DFT results

crystal, symmetry, method, remark, result
"orthorhombic V2MoO8(010)/TiO2(101) [I4_1/amd] junction, coincidence cell 2", -, r2SCAN+rVV10, -, interfacial work of separation 0.911 J/m2; shortest nearest-neighbour distance across the interface 1.86 angstrom; dipole-induced potential shift at the interface 0.975 eV
"cubic MnS(100)/cubic SrCl2(111) junction, coincidence cell 3", -, r2SCAN+rVV10, -, interfacial work of separation 0.274 J/m2; shortest nearest-neighbour distance across the interface 2.80 angstrom; dipole-induced potential shift at the interface 0.251 eV
"fcc Au(111)/rhombohedral RbLuO2(10-14) junction, coincidence cell 2", -, r2SCAN+rVV10, this method failed a lab check: work of separation, interfacial work of separation 0.764 J/m2
tetragonal TiAl(101)/hexagonal Co(0001) junction, -, r2SCAN+rVV10, -, interfacial work of separation 4.39 J/m2; shortest nearest-neighbour distance across the interface 2.33 angstrom; work function of TiAl minus that of Co -0.646 eV
X1 oxyorthosilicate-type La2SiO5(−101) with a Cu(111) overlayer, -, r2SCAN+rVV10, this method failed a lab check: a work of adhesion's change between two substrates, interfacial work of separation 0.900 J/m2; adhesion work (no more than twice the surface energy of the metal) 0.901 J/m2; wetting angle 121 deg
MoSb gate electrode on a-SiO2, -, r²SCAN, a learned potential made the glass, WF_eff 4.44 eV; workfunction of the detached gate metal 4.46 eV; unrelaxed W_sep 0.023 J/m2
SiO2(111) (α-cristobalite type) with a Cr(110) overlayer, -, r2SCAN+rVV10, this method failed a lab check: a work of adhesion's change between two substrates, wetting angle 128 deg
In2AlN3, No. 36, an estimate of the branch point (r2SCAN+rVV10), -, EBP − E_VBM 1.55 eV